Calculated properties

Calculations on SnGeSi4 (space group C2221) with GFN1-xTB (tight binding) yield an enthalpy of mixing ΔH_mix from the I4̄m2 end members GeSi₂ and SnSi₂ of -96.18 meV per atom.